Compound; Method; Remark; Result
K0.5Ag0.5NbO3/CaHfO3 interface (substrate: SrTiO3(001)); a dielectric-dependent hybrid + SOC; -; "hole barrier from the first layer into the second 0.752 eV; calculated first layer's gap 2.588 eV; calculated second layer's gap 6.712 eV"
SiGe (93.75% Ge)/Hg0.5Zn0.5S0.9375Se0.0625 interface (substrate: GaAs(110)); HSE06 + SOC; -; "hole barrier from the first layer into the second 1.280 eV; calculated first layer's gap 0.736 eV; calculated second layer's gap 1.523 eV"
β-Ga2O3/β-(Al0.75In0.25)2O3 interface (substrate: β-Ga2O3(−201)); a dielectric-dependent hybrid + SOC; this method failed a lab check: barrier for holes; hole barrier from the first layer into the second 0.047 eV
K0.5Ag0.5NbO3/SrZrO3 on KTaO3(001); a dielectric-dependent hybrid + SOC; -; "hole barrier from the first layer into the second 0.731 eV; calculated first layer's gap 2.712 eV; calculated second layer's gap 5.897 eV"